Computed values

formula; space group; case; method; remark; result
YMnAlS4; Imma; neutral Al vacancy, 28-atom cell; PBEsol; not the ground state; "average outward displacement of the defect's nearest neighbors 0.171 Å; maximum host-atom displacement 0.241 Å"
orthorhombic In5GaP5As; Pmm2; V_{P}× center (site 3 of 5), 24-atom cell; r²SCAN; -; "average outward displacement of the defect's nearest neighbors -0.097 Å; maximum host-atom displacement 1.034 Å"
tetragonal SnCr2Te4; I4_1/amd; V_{Te}× center, 28-atom cell; r²SCAN; -; "average outward displacement of the defect's nearest neighbors 0.046 Å; maximum host-atom displacement 0.406 Å"
Sc3In3Ga2N8; C2/m; neutral In vacancy (site 1 of 2), 48-atom cell; r²SCAN; -; "average outward displacement of the defect's nearest neighbors 0.085 Å; maximum host-atom displacement 0.610 Å"
Mo3VSe4Te4; P1; neutral Te vacancy (site 3 of 4), 24-atom cell; r2SCAN+rVV10; -; "average outward displacement of the defect's nearest neighbors -0.073 Å; maximum host-atom displacement 0.108 Å"
hexagonal BaPt3Cu2; P6/mmm; V_{Cu}× center, 36-atom cell; r²SCAN; -; "average outward displacement of the defect's nearest neighbors 0.008 Å; maximum host-atom displacement 0.146 Å"
B1 gallium phosphide; -; V_{Ga}× center, 32-atom cell; r²SCAN; -; "average outward displacement of the defect's nearest neighbors 0.144 Å; maximum host-atom displacement 0.144 Å"
tetragonal RhCu; P4/nmm; V_{Cu}× center, 32-atom cell; r²SCAN; -; "average outward displacement of the defect's nearest neighbors -0.025 Å; maximum host-atom displacement 0.063 Å"
B2PAs; Cm; neutral As-on-P antisite, under +1.2% of biaxial strain in the (10-10) plane ({211} on the underlying cubic axes), 36-atom cell; PBEsol; -; "average outward displacement of the defect's nearest neighbors 0.075 Å; maximum host-atom displacement 0.080 Å"
trigonal Mo3VSe3Te5; P3m1; neutral vanadium-on-selenium antisite defect (site 1 of 3), 36-atom cell; rVV10; doubtful; "average outward displacement of the defect's nearest neighbors 0.251 Å; maximum host-atom displacement 0.291 Å"
Nb3Sb; Pm-3n; neutral Nb vacancy, 32-atom cell; r²SCAN; -; "average outward displacement of the defect's nearest neighbors 0.006 Å; maximum host-atom displacement 0.047 Å"
Sc8C5; C2/m; neutral C vacancy (site 2 of 3), 26-atom cell; r²SCAN; -; "average outward displacement of the defect's nearest neighbors 0.077 Å; maximum host-atom displacement 0.108 Å"
rhombohedral RbAlC2O6; R-3; V_{Rb}× center, 40-atom cell; r²SCAN; -; "average outward displacement of the defect's nearest neighbors 0.008 Å; maximum host-atom displacement 0.021 Å"
tetragonal Pb7SnS8; P4/mmm; V_{Pb}× center (site 1 of 4), 32-atom cell; r²SCAN; doubtful: a reported test of magnetic order or of stability may not show what is said of it; "average outward displacement of the defect's nearest neighbors 0.058 Å; maximum host-atom displacement 0.122 Å"
CsGaS3; P21/c; neutral Ga vacancy, 40-atom cell; HSE06; -; "average outward displacement of the defect's nearest neighbors -0.091 Å; maximum host-atom displacement 1.488 Å"
triclinic ordered Ga0.5Al0.5As0.5Sb0.5; P1; Sb_{As}× center (site 2 of 3), 36-atom cell; r²SCAN; -; "average outward displacement of the defect's nearest neighbors 0.145 Å; maximum host-atom displacement 0.167 Å"
trigonal ordered Ga0.5Al0.5P0.75As0.25; P3m1; V_{Al}× center (next to 4 P), 32-atom cell; r²SCAN; -; "average outward displacement of the defect's nearest neighbors 0.029 Å; maximum host-atom displacement 0.048 Å"
cubic PuRh3; Pm-3m; V_{Pu}× center, 32-atom cell; PBEsol; -; "average outward displacement of the defect's nearest neighbors -0.070 Å; maximum host-atom displacement 0.070 Å"
AgHg2InS4; I-42m; neutral Hg vacancy, 32-atom cell; r²SCAN; -; "average outward displacement of the defect's nearest neighbors -0.192 Å; maximum host-atom displacement 0.359 Å"
triclinic InGa6P3As4; P1; V_{As}× center (site 1 of 4), 28-atom cell; r²SCAN; -; "average outward displacement of the defect's nearest neighbors -0.186 Å; maximum host-atom displacement 0.789 Å"
trigonal Mg3Y3Au2Cu; P31m; Mg_{Y}× center, 27-atom cell; r²SCAN; -; "average outward displacement of the defect's nearest neighbors -0.041 Å; maximum host-atom displacement 0.092 Å"
monoclinic Mg3LaRh8; Cm; Mg_{Rh}× center (site 2 of 4), 36-atom cell; r²SCAN; doubtful: the result may have an error that comes from the set-up or the analysis; average outward displacement of the defect's nearest neighbors 0.026 Å
monoclinic KCr5S8; C2/m; V_{S}× center (site 1 of 4), 28-atom cell; r²SCAN; not the ground state; "average outward displacement of the defect's nearest neighbors 0.068 Å; maximum host-atom displacement 0.236 Å"
LaNiGe; P63/mmc; neutral La vacancy, 24-atom cell; r²SCAN; -; "average outward displacement of the defect's nearest neighbors 0.010 Å; maximum host-atom displacement 0.111 Å"